Computed values

TaNbMoNi (F-43m), on the lattice of TaNbMoRh / MS2 / DOS near EF (about ±0.2 eV) 1.007 states/eV per atom / avg. Fermi velocity vF 2.873 10⁵ m/s / spin polarization around the Fermi energy -13.61 % / maximum local spin moment 0.666 Bohr magnetons
TaCr2 (Fd-3m), +2.25% biaxial strain in the (111) plane, other dimensions held / DFT (PBEsol) / DOS near EF (about ±0.2 eV) 1.040 states/eV per atom / elastic strain energy 23.35 meV/atom / average in-plane normal stress (+ tensile, − compressive) 11.79 GPa
Ba2AlAu (P3m1) / WC / DOS near EF (about ±0.2 eV) 0.987 states/eV per atom / avg. Fermi velocity vF 2.841 10⁵ m/s
Ti3MoN4 (P-6m2) / DFT-LDA / DOS near EF (about ±0.2 eV) 0.666 states/eV per atom
HfRhPtGa (I-4m2) / LDA (VWN) / DOS near EF (about ±0.2 eV) 0.255 states/eV per atom / avg. Fermi velocity vF 3.110 10⁵ m/s
platinum monogermanide (P213) / r2SCAN meta-GGA / DOS near EF (about ±0.2 eV) 0.302 states/eV per atom
ordered Ga0.6In0.4Bi (I-4m2), +1.6% biaxial strain in the (100) plane / DFT-LDA / DOS near EF (about ±0.2 eV) 0.109 states/eV per atom / elastic strain energy 3.942 meV/atom / average in-plane normal stress (+ tensile, − compressive) 1.160 GPa
NbWMoSi6 (Fmm2) / DFT (PBEsol) / DOS near EF (about ±0.2 eV) 0.290 states/eV per atom / G_Hill 165.7 GPa / VRH-averaged elastic modulus E 393.8 GPa / Poisson's ratio νH in the Hill approximation 0.188 / speed of sound (longitudinal, polycrystalline) 7.686 km/s / polycrystalline transverse sound velocity 4.765 km/s
TaRh2Ru (P4/mmm), on the lattice of TaRh2Ni / optB88-vdW / DOS near EF (about ±0.2 eV) 0.782 states/eV per atom / avg. Fermi velocity vF 4.801 10⁵ m/s
TiMoAl4 (Amm2) / r2SCAN+SOC / DOS near EF (about ±0.2 eV) 0.573 states/eV per atom
Ta4CoCuAl4 (Amm2) / mBEEF / DOS near EF (about ±0.2 eV) 0.453 states/eV per atom / spin polarization around the Fermi energy 13.31 % / maximum local spin moment 1.473 Bohr magnetons
AgCuZnAl (F-43m) / r2SCAN meta-GGA / DOS near EF (about ±0.2 eV) 0.171 states/eV per atom / avg. Fermi velocity vF 15.08 10⁵ m/s
In2PdNi (P4/mmm), +6.75% shear strain between [001] and [100] / rev-vdW-DF2 / DOS near EF (about ±0.2 eV) 0.417 states/eV per atom / avg. Fermi velocity vF 7.664 10⁵ m/s / elastic strain energy 13.00 meV/atom / shear stress 3.851 GPa
MoSiC2 (Pmn21) / HSE06 hybrid DFT / DOS near EF (about ±0.2 eV) 0.481 states/eV per atom
LaHfAu2Ga2 (P-6m2) / r2SCAN meta-GGA / DOS near EF (about ±0.2 eV) 0.671 states/eV per atom / direction-averaged ωp 3.619 eV / basal-plane Drude plasma energy ħω_p 3.628 eV / bare c-axis plasma frequency ωp,c 3.602 eV / ρ0λ averaged over transport directions 16.84 10⁻¹⁶ Ω m² / basal-plane ρλ 19.30 10⁻¹⁶ Ω m²
Hf4Mo (R-3m) / DFT (PBEsol) / DOS near EF (about ±0.2 eV) 0.876 states/eV per atom / G_Hill 50.40 GPa / VRH-averaged elastic modulus E 133.7 GPa / stiffness matrix element C11 198.4 GPa / stiffness matrix element C12 91.21 GPa / stiffness matrix element C13 84.52 GPa
V3Mo2 (R-3m) / TM / DOS near EF (about ±0.2 eV) 0.931 states/eV per atom
LaZrAu2Ge2 (P-3m1) / r2SCAN meta-GGA / DOS near EF (about ±0.2 eV) 0.678 states/eV per atom
La3SnO (Pm-3m) / mTASK / DOS near EF (about ±0.2 eV) 0.849 states/eV per atom
Au2GeSe2Te (Imm2) / optB88-vdW / DOS near EF (about ±0.2 eV) 0.212 states/eV per atom
Ti4TaW3Al2 (P4mm) / HISS / DOS near EF (about ±0.2 eV) 0.482 states/eV per atom
InAl3N2As2 (Cm), on the lattice of GaAl3N2As2 / DFT (PBEsol) / DOS near EF (about ±0.2 eV) 0.060 states/eV per atom
rock-salt hafnium(IV) carbide (Fm-3m) / r2SCAN+SOC / DOS near EF (about ±0.2 eV) 0.124 states/eV per atom / direction-averaged ωp 3.396 eV / ρ0λ averaged over transport directions 29.76 10⁻¹⁶ Ω m²
VCu3 (Pm-3m) / r2SCAN meta-GGA / DOS near EF (about ±0.2 eV) 0.538 states/eV per atom / avg. Fermi velocity vF 3.837 10⁵ m/s / spin polarization around the Fermi energy -8.25 % / maximum local spin moment 2.378 Bohr magnetons / direction-averaged ωp 4.676 eV / ρ0λ averaged over transport directions 10.85 10⁻¹⁶ Ω m²